[hybrid DFT (HSE06)] W3Rh5 [No. 38], neutral Rh-on-W antisite defect (Rh_{W}) (site 3 of 3), 32-atom simulation cell, Rh-rich chemical potentials (remark: doubtful: it includes the strain energy of another functional's geometry): formation energy = -0.7 eV
[HISS+SOC] SrLaCuSe3(0 1 0) surface [No. 11], 6.2-Å-thick slab: ionization potential = 5.2 eV